Simulation summary

AuAlSiO4 in I-4, no. 82 by DFT-LDA → volume per atom 13 Å³/atom
AgBC4N4 in P-43m, no. 215, under an applied pressure of 3 GPa by WC → volume per atom 17 Å³/atom
Ru4Rh in I4/m by optPBE-vdW → volume per atom 14 Å³/atom
WAg5Zn4 in P4/mmm, no. 123 by PET-OMat-S (machine-learned potential) → volume per atom 16 Å³/atom
MnSnS4 in P2/m, no. 10, ↑↓↑↓ spin stacking of (010) planes by rev-vdW-DF2 → volume per atom 20 Å³/atom
LaMn2Si2C in P4/mmm, no spin by GGA-PBEsol → volume per atom 14 Å³/atom
NiBiNO in P4/nmm, no. 129, under an applied pressure of 6 GPa by GGA-PBEsol → volume per atom 13 Å³/atom
BaCrV2O8 in P-3m1, no. 164 by r2SCAN meta-GGA → volume per atom 15 Å³/atom
RbLi2BiCl6 in R-3, no. 148 by SevenNet-l3i5 (machine-learned potential) → volume per atom 31 Å³/atom
hexagonal ZrRuP, +1% (11-20) biaxial strain by PET-OMAD-S (machine-learned potential) → volume per atom 15 Å³/atom
CuGaSiSe4 in C2, no. 5 by GGA-PBEsol → volume per atom 23 Å³/atom
SrAlGeH in P3m1, no. 156, +1% (10-10) biaxial strain by r2SCAN meta-GGA → volume per atom 20 Å³/atom
TiSnPt2S8 in C2/m, no. 12, +1.6% [001] uniaxial strain by GFN1-xTB (tight binding) → volume per atom 19 Å³/atom
Ba2Sc2O5 in P4/mmm, at 20 GPa by TM → volume per atom 14 Å³/atom
Hf3ZrS8 in R-3m, no. 166, +3.6% [1-100] uniaxial strain by rev-vdW-DF2 → volume per atom 23 Å³/atom
Pb2ZrTiO6 in Pmm2, no. 25, -1.5% (001) biaxial strain by MACE-MPA-0 (machine-learned potential) (remark: doubtful: it relaxed to a cell whose proportions differ from the given one's by over 8%) → volume per atom 15 Å³/atom
Sc3Co2Zn in P4/mmm, no. 123 by r2SCAN-L (remark: not the ground state; doubtful) → volume per atom 16 Å³/atom
PdNi2Cu2In in P3m1, no. 156 by r2SCAN-L → volume per atom 13 Å³/atom
CdZn2Te3 in P3m1, no. 156 by MACE-MPA-0 (machine-learned potential) → volume per atom 32 Å³/atom
FeNi9Zn2 in P4/mmm, no. 123, under an applied pressure of 2.5 GPa by r2SCAN meta-GGA → volume per atom 11 Å³/atom
Mg5Ni6Al in Immm, no. 71 by r2SCAN+rVV10 → volume per atom 13 Å³/atom
Zr3PtNiAgAl3 in P-6, no. 174 by HSE06 hybrid DFT → volume per atom 17 Å³/atom
CoNiIn12 in I4/mmm, no. 139, -1.5% (110) biaxial strain by r2SCAN meta-GGA → volume per atom 23 Å³/atom
Hf2WSi2Ge in Cmmm by GGA-PBEsol (remark: doubtful: it relaxed to a cell whose proportions differ from the given one's by over 8%) → volume per atom 16 Å³/atom